[r2SCAN meta-GGA] intermetallic ThCo2Ni3 (041) surface in Cmmm: work function = 3.95 eV
[r2SCAN meta-GGA] Zr2NbC3 (zirconium niobium carbide) in Pnma, (203) face: work function = 3.52 eV
[r2SCAN meta-GGA] intermetallic ZrVW (010) surface in Imma: work function = 3.82 eV
[r2SCAN meta-GGA] intermetallic Co3Ru4 (10-11) surface in R-3m: work function = 4.71 eV
[r2SCAN meta-GGA] intermetallic Mn3Pt (20-21) surface in P6_3/mmc: work function = 4.37 eV
[r2SCAN meta-GGA] NbSi (niobium silicide) in Pnma, (110) face: work function = 4.11 eV
[r2SCAN+rVV10] B2 LaZn (110) surface: work function = 2.97 eV
[r2SCAN meta-GGA] intermetallic LaPt2Zn4 (111) surface in P4_2/mnm: work function = 3.51 eV
[r2SCAN meta-GGA] CuAl2-type dichromium boride (332) surface, no spin: work function = 4.70 eV; vs measured: Cr2B (phase not stated): work function = 2.58 eV (298 K)
[r2SCAN meta-GGA] Hf8C3N2 (110) surface in C2/m: work function = 3.39 eV
[GGA-PBEsol] tungsten hemiboride (001) surface in I4/mcm: work function = 5.09 eV
[r2SCAN meta-GGA] NbReSi in Pnma, (112) surface: work function = 4.63 eV
[r2SCAN meta-GGA] ScNiP (scandium nickel phosphide) in Pnma, (210) face, no spin: work function = 3.77 eV
[r2SCAN meta-GGA] Ta4MoC4 (tantalum molybdenum carbide) in I4/m, (310) face: work function = 3.70 eV
[r2SCAN meta-GGA] intermetallic RuRh (011) surface in Pmma: work function = 4.94 eV
[GGA-PBEsol] Zr5N2 (zirconium nitride) in C2/c, (510) face: work function = 3.84 eV
[r2SCAN meta-GGA] cobalt distannide (112) surface in I4/mcm: work function = 4.44 eV
[r2SCAN meta-GGA] Cu6Ge (copper germanide) in R-3m, (10-10) face: work function = 4.68 eV
[r2SCAN meta-GGA] BaRh3Si2 (barium rhodium silicide) in Imma, (010) face: work function = 2.36 eV
[r2SCAN meta-GGA] Sr2InN (strontium indium nitride) in Cmcm, (041) face: work function = 2.79 eV
[r2SCAN meta-GGA] intermetallic TiNbTc2 (211) surface in Fm-3m: work function = 3.89 eV
[r2SCAN meta-GGA] intermetallic Hf2AuAl3 (02-21) surface in R-3m: work function = 4.11 eV
[r2SCAN+rVV10] Hf2O (hafnium oxide) in P-31m, (11-22) face: work function = 3.53 eV
[r2SCAN meta-GGA] intermetallic Ag8GaAl2 (011) surface in P2_1/m: work function = 4.42 eV
[GGA-PBEsol] Ti4N5 in I4/m, (100) surface: work function = 4.32 eV
[GGA-PBEsol] intermetallic LiPdAl2 (331) surface in Fm-3m: work function = 3.75 eV
[r2SCAN+rVV10] intermetallic Co4Pt (010) surface in P2_1/m: work function = 5.04 eV
[r2SCAN+rVV10] intermetallic Sc2OsRh (211) surface in Fm-3m: work function = 3.71 eV
[r2SCAN+rVV10] Hf2SiAs3 (001) surface in P-4m2: work function = 5.43 eV
[r2SCAN+rVV10] La4GeTe3 in Cmmm, (201) surface: work function = 2.91 eV
[r2SCAN meta-GGA] ErTi2Fe9 in R-3m, (10-11) surface: work function = 3.49 eV
[r2SCAN meta-GGA] beta′-AgCd (221) surface: work function = 4.12 eV